HSE gives Ta on Hf's site near the interface of amorphous HfO2 on amorphous SiO2 (0.1 Å into the amorphous HfO2 from interface 2, at a site bonded to 7 O) (remark: one site in one model; a metastable level; the glass itself may hold the carrier; includes a wider rearrangement of the stack; not converged with the cell's size; this method missed its lab check) an Et − Ev (-1/-2), a-HfO₂ of 4.87 eV, a (-1/-2) charge transition level below the CBM of amorphous HfO₂ of 0.68 eV, an Et − Ev (-1/-2), a-SiO₂ of 5.34 eV, a (-1/-2) charge transition level below the CBM of amorphous SiO₂ of 2.13 eV, an Et − Ev (-2/-3), a-HfO₂ of 4.62 eV and a (-2/-3) charge transition level below the CBM of amorphous HfO₂ of 0.93 eV.